First-principles data

Within r2SCAN, Rh3B (Pnma) is found to have a formation energy per atom of -0.20 eV per atom.